Calculated properties

Formula, Symmetry, Case, Method, Remark, Result
ditantalum nitride (Ta2N), No. 162, "vacancy-mediated migration of Bi, on Ta's site, paired with a vacancy of Ta", optB86b-vdW on r2SCAN geometries, not checked against measurements; activation energies built on it missed their lab check, "migration barrier within the (001) plane 4.35 eV; upper bound on the barrier to 3D long-range migration, Em 4.99 eV; highest transition-state energy among the impurity hops, referenced to the ground-state impurity–vacancy complex 4.20 eV"
otherwise clean Ge(001)-2×1 with an in-plane strain of −1.5%, -, "reaction SiH2Cl* → SiH2* + Cl* (decomposition of an adsorbed fragment; the group's Cl moves to a surface Ge atom that is three or more bonds from its site, and its Si atom bonds to a surface Ge atom that is two bonds from its site) at the two atoms of one dimer (Ge-SiH2Cl and Ge-Cl), 2.48 nm² cell", rev-vdW-DF2//r2SCAN+rVV10, "r2SCAN+rVV10 missed its lab check on barriers; a state with two lone dangling bonds may have a lower, spin-polarized form; the reference surface relaxed to a lower form", E_act 1.01 eV; reverse barrier 0.36 eV
"SiH2I2* → SiHI2* + H* on δ-Ni2Si(100) (b < a < c), Ni-terminated, 13.4 Si nm⁻² precoverage", -, 1.05 nm² cell, r2SCAN+rVV10//rev-vdW-DF2, not checked against measurements; the surface itself rearranges, "reaction energy E_rxn, non-interacting separate adsorbates -1.94 eV"
CH3F adsorbed on Al-terminated Ni2Al3(10-11), -, -, rev-vdW-DF2, this method missed its lab check on binding energies, Gibbs adsorption energy within the harmonic approximation at 200 °C and 10 Pa 0.68 eV; Gibbs adsorption energy within the harmonic approximation at 300 °C and 10 Pa 0.88 eV; Gibbs adsorption energy within the harmonic approximation at 400 °C and 10 Pa 1.08 eV
a-InGaZnO4 with 6.9 surface OH sites per nm², -, "band of the torsion of OH bonded to Ga (one mode per cell) at the reacting site after the step O-HfCl3* + H2O → O-HfCl2(OH)* + HCl (earlier: HfCl4 binds at O-H and loses Cl as HCl), 1.2 nm² cell", DFT (PBEsol), "not checked against measurements; one small patch, and a learned potential made the glass; other bonds also changed, which the equation doesn't show; the product may have lower forms; rough, from few k-points", IR intensity per cell summed over both in-plane directions 23 km/mol
non-crystalline In-Ga oxide of metal composition In:Ga = 1:5, -, "Ga atom (bonded to 4 O; 2.90 Å from the defect) at an O vacancy (charge +2; the missing O was bonded to 1 In and 2 Ga; nearest metals Ga at 2.2 Å, In at 2.3 Å, Ga at 2.7 Å, Ga at 2.9 Å and Ga at 3.3 Å)", LAK on r2SCAN geometries, such values missed their lab check; a learned potential made the glass, ⁷¹Ga quadrupole coupling constant (C_Q) 27.7 MHz
Sc dopant on the Ti sublattice at the (100)-plane 180° domain wall in tetragonal BaTiO3, -, "with a and b clamped to SrTiO3, charge -1, defect at (0.5, 0.5, 0.5) of the non-polar parent's cell, one defect per 65 Å² of wall, wall moving held flat", HSE06 on r2SCAN+rVV10 geometries, not checked against measurements; may not be converged with the cell's length, "domain-wall propagation barrier in the absence of the defect, at equal wall area 0.435 eV"
potassium ad-atom on a free-standing GaSe sheet one layer thick, -, -, r2SCAN+rVV10, such values missed their lab check, (1+/1−) CTL above the VBM 2.25 eV; (1+/1−) CTL below the CBM 0.34 eV; CTL (+1/-1) w.r.t. vacuum -3.83 eV
non-crystalline Ga-Zn oxide of metal composition Ga:Zn = 1:5, -, "O atom (bonded to 1 Ga and 3 Zn; 2.55 Å from the defect) at an O vacancy with one H 2.6 Å away (charge -1; as H on metal; the missing O was bonded to 1 Ga and 2 Zn; the metals nearest to the vacant site are Zn at 1.4 Å, Zn at 1.5 Å, Zn at 1.8 Å, Ga at 2.5 Å and Zn at 2.9 Å)", r2SCAN meta-GGA, "such values missed their lab check; a learned potential made the glass; it may ionize in a larger cell; metals trap two of the electrons, and in HSE06 such forms are almost never as stable as charge +1", ¹⁷O quadrupolar coupling constant C_Q -3.07 MHz; electric field gradient asymmetry parameter 0.78
c-indium oxide, -, "Ti dopant on an In site neighboring a Mg dopant on an In site (Ti_{In}–Mg_{In}), charge +1, spin 1/2, on the In site with 6 O at a mean 2.18 Å and the In site with 6 O at a mean 2.19 Å, about C1 symmetry, nucleus: In with 5 O at 2.10 to 2.20 Å, 2.63 Å from the atom with the most spin", DD-PBE0 on HSE06 geometries, "a lower, rearranged state exists; the isotropic part lacks core polarization", ¹¹⁵In isotropic hyperfine constant -122 MHz; ¹¹⁵In anisotropic HF coupling A_aniso (A∥ = A_iso + 2A_aniso) 1.15 MHz
reaction 5 TiCpCl3(g) + 27 SiHCl3(g) → Ti5Si3(s) + 24 SiCl4(g) + 5 CpH(g) + 11 H2(g), -, -, rev-vdW-DF2, "this method missed its lab check, putting depositions too far uphill", reaction energy (electronic) 7.02 eV; reaction Gibbs energy at 200 °C with all gaseous species at partial pressures of 1 bar 4.35 eV; reaction Gibbs energy at 300 °C with all gaseous species at partial pressures of 1 bar 3.87 eV; reaction Gibbs energy at 400 °C with all gaseous species at partial pressures of 1 bar 3.41 eV
the reaction Mo(OH)Cl4* + H* → MoCl4* + H2O* on Si-terminated Mo5Si3(110), -, -, r2SCAN+rVV10//rev-vdW-DF2, "the same calculation in rev-vdW-DF2 missed its lab check; the barrier may be far too high, as the path may not begin at the reactant's lowest pose; only an estimate, as no saddle converged; further bonds break past the saddle", energy barrier measured from the isolated adsorbed reactants 2.12 eV
clean α-Al2O3(0001) surface, -, "band of the antisymmetric Al-O stretch of O bonded to three Al and Mo (mixed with the Al-F stretch of F bonded to Al and Mo; the lower in wavenumber of 2 such; one mode per cell) at the reacting site after the step MoF6 → MoF5* + F*, 1.4 nm² cell", rev-vdW-DF2, "not checked against measurements; the product may have lower forms; less sure, as it couples to atoms that were held", IR band intensity per simulation cell (electric field along the surface normal) 2.6 km/mol
interstitial Cl in amorphous Ga-Zn oxide (Ga:Zn = 2:1), -, "mean over sites, Fermi level at the conduction band minimum, against ½Cl2", DD-PBE0, a learned potential made the glass; not checked against measurements, defect formation energy E^f[X^q] for q = -1 -1.95 eV
the gas-phase ligand exchange Co(CH2CHCH2)(CO)3 + TiCl4 → CoCl(CO)3 + Ti(CH2CHCH2)Cl3, -, -, PBE0-D3(BJ)//ωB97X-D3(BJ), not checked against measurements, ΔH of reaction at 298 K 59.2 kJ mol⁻¹
non-crystalline In-Ga oxide of metal composition In:Ga = 2:1, -, "O atom (bonded to 3 In and 1 Ga; 3.20 Å from the defect) at an O vacancy (charge 0; the missing O was bonded to 2 In and 1 Ga; nearest metals In at 1.9 Å, In at 2.1 Å, Ga at 2.2 Å, In at 3.6 Å and In at 3.6 Å)", r2SCAN meta-GGA, such values missed their lab check; a learned potential made the glass; it may ionize in a larger cell, ¹⁷O quadrupolar coupling constant C_Q 2.07 MHz; electric field gradient asymmetry parameter 0.43